La2PdSn4 (Amm2)
functional: r2SCAN meta-GGA
volume: 27.4 Å³/atom

AuFe₂Hf₃ (P4/mmm)
functional: r2SCAN meta-GGA
formation energy: -0.27 eV/atom

C₆H₁₁N₇O₄ (P1̄)
functional: r2SCAN+rVV10
elastic constant (C45): -2.4 GPa
elastic constant (C46): -0.4 GPa
elastic constant (C56): -1.1 GPa

Ga₄Au₃Cu₇ (C2/m)
functional: r2SCAN meta-GGA
colour CIELAB (L*): 83
colour CIELAB (a*): 2
colour CIELAB (b*): 6
colour CIELAB (C*): 6